At the harmonic transition-state theory on RPBE//rev-vdW-DF2 level, the reaction HCOOH* → COOH* + H* on Ru(10-15) precovered with 5.9 C2H5 per nm² (1.35 nm² cell) (remark: the layer rearranges into a lower form than its reference; the layer rearranges into a higher form than its reference, and a lower one may exist; the layer has a lower arrangement that the search missed; the search may have missed a lower arrangement of the layer) shows a log10 of the site-normalized backward rate constant in s⁻¹ at unit coverages, 300 °C of -1.3. At the harmonic transition-state theory on rev-vdW-DF2 level, CO dissociation to C* + O* on Ni/Si-terminated NiSi(111) at 8.6 CO nm⁻² precoverage (supercell area of 1.16 nm²) (remark: this method missed its lab check on clean surfaces' barriers; the surface itself rearranges; the layer rearranges into a higher form than its reference, and a lower one may exist; the barrier may be far too high, as the path may not begin at the reactant's lowest pose) shows a log10 of the site-normalized backward rate constant in s⁻¹ at unit coverages, 300 °C of -9.7. At the harmonic transition-state theory on rev-vdW-DF2 level, the reaction Al(Me-amd)I* → AlI* + Me-amd* on Al-terminated NiAl(100) (Me-amd: N,N'-dimethylacetamidinate) (remark: this method missed its lab check on barriers; a lower minimum than the products' lies just after the saddle) shows a log10 of the site-normalized backward rate constant in s⁻¹ at unit coverages, 300 °C of 6.3. According to harmonic transition-state theory on optB88-vdW//rev-vdW-DF2, RhH(CO)4* dissociation to Rh(CO)4* + H* on CO/Rh(111) with 6.0 CO species/nm² (supercell area of 1.01 nm²) (remark: the same calculation in rev-vdW-DF2 missed its lab check on clean surfaces' barriers; a ligand is bound by another atom than usual; the layer rearranges into a higher form than its reference, and a lower one may exist) has a log10 of the site-normalized backward rate constant in s⁻¹ at unit coverages, 300 °C of 4.3. According to harmonic transition-state theory on RPBE//rev-vdW-DF2, HCOOH* → HCO* + OH* on Ir(211) precovered with 12.8 F atoms/nm² (supercell area of 1.09 nm²) (remark: the layer rearranges into a higher form than its reference, and a lower one may exist; the barrier may be too high, as the path starts above the reactants' lowest state) has a log10 of the site-normalized backward rate constant in s⁻¹ at unit coverages, 300 °C of 5.8.